Computed values

An O atom (bonded to 2 In, 1 Ga and 1 Zn at 1.93 to 2.16 Å) in amorphous multicomponent oxide with In, Ga and Zn cations in a mole ratio of 2:1:1 (undefected host, quenched structure no. 5) was studied in r²SCAN (remark: such values missed their lab check; a learned potential made the glass), where its quadrupole coupling C_Q of ¹⁷O equals 1.63 MHz and its field-gradient asymmetry η equals 0.56.

Within HSE06 on r2SCAN geometries, an O atom (bonded to 2 In and 2 Zn; 2.77 Å from the defect) at an O vacancy holding two H (charge 0; as two H on metals; the missing O was bonded to 2 In and 2 Zn; nearest metals Zn at 2.1 Å, In at 2.2 Å, Zn at 2.6 Å, In at 3.2 Å and Ga at 3.4 Å) in amorphous InGaZnO4 of low density (5.24 g/cm³) (remark: such values missed their lab check; a learned potential made the glass; includes a lasting rearrangement of the glass) is found to have a quadrupole coupling C_Q of ¹⁷O of 2.45 MHz.

An O atom (bonded to 2 In and 2 Ga; 3.69 Å from the defect) at an O vacancy holding one H (charge +1; as H on metal; the missing O was bonded to 3 In and 1 Ga; nearest metals In at 1.9 Å, In at 2.2 Å, In at 2.6 Å, Ga at 2.7 Å and In at 3.8 Å) in amorphous multicomponent oxide with In, Ga and Zn cations in a mole ratio of 3:2:1 was studied in LAK on r2SCAN geometries (remark: such values missed their lab check; a learned potential made the glass), where its quadrupole coupling C_Q of ¹⁷O equals 2.23 MHz.

Within r²SCAN, an O atom (bonded to 3 Ga; 3.03 Å from the defect) at an O vacancy (charge 0; the missing O was bonded to 3 Ga; nearest metals Ga at 1.4 Å, Ga at 1.7 Å, Ga at 2.1 Å, Ga at 3.5 Å and Ga at 3.5 Å) in amorphous multicomponent oxide with In, Ga and Zn cations in a mole ratio of 1:3:2 (remark: such values missed their lab check; a learned potential made the glass) is found to have a quadrupole coupling C_Q of ¹⁷O of 3.83 MHz and a field-gradient asymmetry η of 0.76.

Within LAK on r2SCAN geometries, an O atom (bonded to 2 In and 1 Zn; 3.27 Å from the defect) at an O vacancy holding one H (charge +1; as H on metal; the missing O was bonded to 2 In and 1 Zn; nearest metals In at 1.9 Å, In at 2.2 Å, Zn at 3.0 Å, Ga at 3.2 Å and In at 3.7 Å) in amorphous multicomponent oxide with In, Ga and Zn cations in a mole ratio of 3:1:1 (remark: such values missed their lab check; a learned potential made the glass; includes a lasting rearrangement of the glass) is found to have a quadrupole coupling C_Q of ¹⁷O of 4.71 MHz.

An O atom (bonded to 3 In and 1 Zn; 3.34 Å from the defect) at an O vacancy (charge 0; the missing O was bonded to 2 In and 3 Zn; nearest metals Zn at 1.7 Å, In at 2.0 Å, Zn at 2.2 Å, Zn at 2.6 Å and In at 2.6 Å) in amorphous In-Zn mixed oxide with a molar In-to-Zn ratio of 1:1 was studied in HSE06 on r2SCAN geometries (remark: such values missed their lab check; a learned potential made the glass), where its quadrupole coupling C_Q of ¹⁷O equals 2.91 MHz.

Within HSE06 on r2SCAN geometries, an O atom (bonded to 3 In and 1 Zn; 3.32 Å from the defect) at an O vacancy (charge +2; the missing O was bonded to 2 In and 1 Zn; nearest metals Zn at 2.1 Å, In at 2.4 Å, In at 2.4 Å, Zn at 3.0 Å and In at 3.3 Å) in amorphous multicomponent oxide with In, Ga and Zn cations in a mole ratio of 5:1:6 (remark: such values missed their lab check; a learned potential made the glass; includes a lasting rearrangement of the glass) is found to have a quadrupole coupling C_Q of ¹⁷O of 1.91 MHz.

Within LAK on r2SCAN geometries, an O atom (bonded to 3 Ga; 3.42 Å from the defect) at an O vacancy holding two H (charge +2; as one H on metal and a hydroxyl; the missing O was bonded to 1 In, 2 Ga and 1 Zn; nearest metals Ga at 1.7 Å, Ga at 2.2 Å, In at 2.4 Å, Zn at 2.5 Å and Zn at 3.6 Å) in amorphous multicomponent oxide with In, Ga and Zn cations in a mole ratio of 1:2:1 (remark: such values missed their lab check; a learned potential made the glass) is found to have a quadrupole coupling C_Q of ¹⁷O of 5.67 MHz.